Simulation summary

HSE06 ΔSCF on r2SCAN+rVV10 geometries gives a Cl atom (in Cl3Hf; bonded to Hf) of the adsorbed product of the step O-H* + HfCl4 → O-HfCl3* + HCl on hydroxylated monoclinic ZrO2(-111), with 4.5 bridging OH per nm² (coverage 0.75 per nm²) (remark: its lab check passed, but had no case like this; the product may have lower forms) a Cl 2p3/2 core-electron binding energy (CEBE) from the adsorbate-free substrate's vacuum level on a scale anchored to one measured line of 203.20 eV.

r2SCAN+rVV10 predicts that the reaction Hf-O + H2 → Hf-H + H-O of one molecule with one Hf-O bond in HfO2 in non-crystalline form (averaged over 3 representative bonds) (remark: barely checked against measurements; a learned potential made the glass; probably about 0.2 eV too low, to judge by coupled cluster on molecules; the search is unsure in glasses with a metal; at some sites the attacked bond doesn't fully break; at some sites a higher saddle may lie on the way) has a reaction barrier measured from the free molecule and the empty glass of 2.26 eV.

r2SCAN + SOC + Boltzmann transport with a constant relaxation time gives purple plague (AuAl2) in Fm-3m (r2SCAN structure) (remark: the same calculation in r2SCAN missed its lab check on Hall coefficients for a constant mean free path) an ordinary R_H at 295 K (low-field limit, negative if electron-like) of 1.70 ×10⁻¹⁰ m³/C.

DFT-HSE06 predicts that N_Se in freestanding 1L WSe2 (2H phase, biaxial strain ε = −2%) (remark: such values missed their lab check) has a (0/-) thermodynamic transition level above the valence band edge of 0.76 eV, a (0/-) thermodynamic transition level below the conduction band edge of 1.39 eV and an ε(0/-1) vs. vacuum of -4.64 eV.